hexagonal TiB2; r2SCAN; net moment 0.00 μB/atom
TiAl2O5 in Pnma, no. 62; r2SCAN; net moment 0.00 μB/atom
(NO)(PF6) in P21; r2SCAN+rVV10; net moment 0.00 μB/atom
Ta2Lu3NaRb4O12 in C2, no. 5; r2SCANh; net moment 0.00 μB/atom
V3Ta3Ce2S12 in P-62m, no. 189; r2SCAN; net moment 0.10 μB/atom
ordered HfTe0.75Se0.75S0.5 in P3m1, no. 156; r2SCAN; net moment 0.00 μB/atom
Sr2AlVO6 in Fm-3m; r2SCAN; net moment 0.00 μB/atom
In2CdS4 in Fd-3m, no. 227; r2SCAN; net moment 0.00 μB/atom
AlInBeS4 in I-4, no. 82; r2SCAN; net moment 0.00 μB/atom
Ca3Sc4Bi4 in Immm; r2SCAN; net moment 0.00 μB/atom
Ni3CuO4 in I4/mmm, no. 139; r2SCAN+U (remark: the magnetic order is undecided); net moment 0.00 μB/atom
ZnS in P63/mmc, no. 194; HSE06; net moment 0.00 μB/atom
NdLiTe5Se in Pmmn, no. 59; vdW-DF3-opt2 (remark: 4f moments left out); net moment 0.00 μB/atom
Sc2HfN3 in P-3m1; r2SCAN; net moment 0.00 μB/atom
Ti6LiN8 in Fm-3m, no. 225; r2SCAN; net moment 0.00 μB/atom
spinel Sn2GeN4; r2SCAN; net moment 0.00 μB/atom
MgTiB2O6 in R-3, no. 148; r2SCAN+U; net moment 0.00 μB/atom
ScAuO2 in R-3m, no. 166; r2SCAN+rVV10; net moment 0.00 μB/atom
Zr3Nb2Ir3 in P63/mcm; r2SCAN; net moment 0.00 μB/atom
Sn23O44 in C2/m, no. 12; r2SCAN; net moment 0.00 μB/atom
MgAl2Se4 in Fd-3m; r2SCAN+rVV10; net moment 0.00 μB/atom
Ti2La3Ge2Si2N11 in P42bc, no. 106; r2SCAN; net moment 0.00 μB/atom
TiMgRb3Br9 in P3m1, no. 156; r2SCAN; net moment 0.00 μB/atom
SrCsAsSe4 in P21, no. 4; r2SCAN+rVV10; net moment 0.00 μB/atom